Within r2SCAN meta-GGA, an O atom (bonded to 2 Ga and 1 Zn; 3.65 Å from the defect) at an O vacancy (charge +2; the missing O was bonded to 2 In and 1 Ga; nearest metals In at 2.2 Å, Ga at 2.8 Å, In at 3.0 Å, Zn at 3.2 Å and Ga at 3.3 Å) in a-InGaZnO (In:Ga:Zn = 1:3:2) (remark: such values missed their lab check; a learned potential made the glass) is found to have a C_Q(¹⁷O) of 5.48 MHz and an electric field gradient asymmetry parameter of 0.60.